Simulation summary

Crystal, Symmetry, Theory, Result
rock salt zinc monoxide, No. 225, "the study of doping limits (r2SCAN, against HSE06's band edges)", p-type doping limit relative to the valence band maximum 0.72 eV; n-type Fermi-level pinning position below the conduction band edge -0.46 eV
trigonal BaGeTeO₆, No. 149, "the study of doping limits (r2SCAN, against HSE06's band edges)", p-type doping limit relative to the valence band maximum 1.96 eV; n-type Fermi-level pinning position below the conduction band edge 0.57 eV
tetragonal BiSmOS₂, No. 129, "the study of doping limits (r2SCAN+rVV10, against HSE06's band edges)", p-type doping limit relative to the valence band maximum 0.30 eV; n-type Fermi-level pinning position below the conduction band edge -0.35 eV
cubic gallium monoarsenide, -, "the study of doping limits (r2SCAN, against HSE06's band edges)", p-type doping limit relative to the valence band maximum -0.92 eV; n-type Fermi-level pinning position below the conduction band edge -0.34 eV; doping limit (lesser of n-type and p-type) -0.92 eV
Mg2ZnS3, Cmc21, "the study of doping limits (r2SCAN, against HSE06's band edges)", p-type doping limit relative to the valence band maximum 0.23 eV; n-type Fermi-level pinning position below the conduction band edge 0.28 eV
CuIn2AsTe2, Imm2, "the study of doping limits (r2SCAN+rVV10, against HSE06's band edges)", p-type doping limit relative to the valence band maximum 0.05 eV; n-type Fermi-level pinning position below the conduction band edge 0.13 eV
orthorhombic magnesium silicon nitride, No. 33, "the study of doping limits (r2SCAN, against HSE06's band edges)", p-type doping limit relative to the valence band maximum 0.65 eV; n-type Fermi-level pinning position below the conduction band edge 0.83 eV; doping limit (lesser of n-type and p-type) 0.65 eV
tetragonal In₄SnSe₈ (indium tin selenide), No. 81, "the study of doping limits (r2SCAN+rVV10, against HSE06's band edges)", p-type doping limit relative to the valence band maximum 0.55 eV; n-type Fermi-level pinning position below the conduction band edge -0.09 eV
monoclinic ZnSiAsP, No. 9, "the study of doping limits (r2SCAN, against HSE06's band edges)", p-type doping limit relative to the valence band maximum -0.20 eV; n-type Fermi-level pinning position below the conduction band edge 0.208 eV
orthorhombic Bi₂SeS₂, No. 62, "the study of doping limits (r2SCAN+rVV10, against HSE06's band edges)", p-type doping limit relative to the valence band maximum 0.34 eV; n-type Fermi-level pinning position below the conduction band edge -0.05 eV
orthorhombic Tl₂S₅ (dithallium pentasulfide), No. 19, "the study of doping limits (r2SCAN+rVV10, against HSE06's band edges)", p-type doping limit relative to the valence band maximum 0.15 eV
La3YO6, R-3, "the study of doping limits (r2SCAN, against HSE06's band edges)", p-type doping limit relative to the valence band maximum 0.79 eV
ZrCuSiAs-type ZnLaAsO, No. 129, "the study of doping limits (r2SCAN, against HSE06's band edges)", p-type doping limit relative to the valence band maximum -0.82 eV; n-type Fermi-level pinning position below the conduction band edge 0.22 eV
Zr3WN6, Iba2, "the study of doping limits (r2SCAN, against HSE06's band edges)", p-type doping limit relative to the valence band maximum 1.43 eV; n-type Fermi-level pinning position below the conduction band edge 0.97 eV; larger of the n-type and p-type doping limits 1.43 eV
LiNbO3-type ZnSnO3, R3c, "the study of doping limits (r2SCAN+rVV10, against HSE06's band edges)", p-type doping limit relative to the valence band maximum 1.75 eV; n-type Fermi-level pinning position below the conduction band edge -0.787 eV
SrNb2O6, Pnma, "the study of doping limits (r2SCAN, against HSE06's band edges)", p-type doping limit relative to the valence band maximum 1.78 eV; n-type Fermi-level pinning position below the conduction band edge -0.29 eV
rhombohedral LuBiO₃ (lutetium bismuth oxide), No. 161, "the study of doping limits (r2SCAN, against HSE06's band edges)", p-type doping limit relative to the valence band maximum 1.29 eV
Ba3B2N4, P212121, "the study of doping limits (r2SCAN+rVV10, against HSE06's band edges)", p-type doping limit relative to the valence band maximum 1.17 eV
Ga4GeSb2Te, I-4, "the study of doping limits (r2SCAN+rVV10, against HSE06's band edges)", p-type doping limit relative to the valence band maximum -0.02 eV; n-type Fermi-level pinning position below the conduction band edge 0.633 eV
tetragonal MgAg₂SiTe₄, No. 82, "the study of doping limits (r2SCAN+rVV10, against HSE06's band edges)", p-type doping limit relative to the valence band maximum 0.27 eV; n-type Fermi-level pinning position below the conduction band edge 0.93 eV
trigonal ordered GaSe₀.₅S₀.₅, No. 164, "the study of doping limits (r2SCAN+rVV10, against HSE06's band edges)", p-type doping limit relative to the valence band maximum -0.26 eV
orthorhombic AlZnON, No. 26, "the study of doping limits (r2SCAN, against HSE06's band edges)", p-type doping limit relative to the valence band maximum 1.59 eV
orthorhombic perovskite calcium zirconium trioxide, -, "the study of doping limits (r2SCAN, against HSE06's band edges)", p-type doping limit relative to the valence band maximum 1.75 eV; n-type Fermi-level pinning position below the conduction band edge 0.23 eV
SrGaAlTe4, I222, "the study of doping limits (r2SCAN+rVV10, against HSE06's band edges)", p-type doping limit relative to the valence band maximum 0.26 eV; n-type Fermi-level pinning position below the conduction band edge -0.09 eV